Calculated properties

ordered Ba0.25Sr0.75S (Pm-3m, #221) | PBE+D3 (remark: doubtful) | speed of sound (longitudinal, polycrystalline): 4.882 km/s | transverse sound velocity vt of the polycrystalline aggregate: 2.838 km/s | elastic Debye temperature θD: 307.1 K
Al4PSbAs2 (Pm, #6) | PET-OMAD-S (machine-learned potential) | speed of sound (longitudinal, polycrystalline): 5.560 km/s | transverse sound velocity vt of the polycrystalline aggregate: 3.095 km/s | elastic Debye temperature θD: 357.6 K
Ga4Al2PN5 (C2, #5) | PBEsol | speed of sound (longitudinal, polycrystalline): 7.626 km/s | transverse sound velocity vt of the polycrystalline aggregate: 4.294 km/s | elastic Debye temperature θD: 614.7 K
zinc blende InN | GFN1-xTB (tight binding) | speed of sound (longitudinal, polycrystalline): 4.391 km/s | transverse sound velocity vt of the polycrystalline aggregate: 2.233 km/s | elastic Debye temperature θD: 287.5 K [observed: InN (wurtzite, P63mc): Debye temperature 660 K (calorimetric, calorimetry)]
AlN (F-43m) | PBEsol | speed of sound (longitudinal, polycrystalline): 10.51 km/s | transverse sound velocity vt of the polycrystalline aggregate: 6.048 km/s | elastic Debye temperature θD: 913.6 K [observed: AlN (P63mc): longitudinal speed of sound 10.72 km/s (ceramic, hot pressed, 1% porosity), transverse speed of sound 6.27 km/s (ceramic, hot pressed, 1% porosity); AlN (wurtzite, P63mc): Debye temperature 962 K (for T < 300 K)]
Ac (Fm-3m) | PET-OMat-S (machine-learned potential) | speed of sound (longitudinal, polycrystalline): 1.877 km/s | transverse sound velocity vt of the polycrystalline aggregate: 0.856 km/s | elastic Debye temperature θD: 80.49 K
AlIn7P3As2Sb3 (Pm) | PET-OMAD-S (machine-learned potential) | speed of sound (longitudinal, polycrystalline): 4.045 km/s | transverse sound velocity vt of the polycrystalline aggregate: 2.157 km/s | elastic Debye temperature θD: 234.5 K
In3GaSbP3 (R3m, #160) | PBE | speed of sound (longitudinal, polycrystalline): 4.393 km/s | transverse sound velocity vt of the polycrystalline aggregate: 2.457 km/s | elastic Debye temperature θD: 270.6 K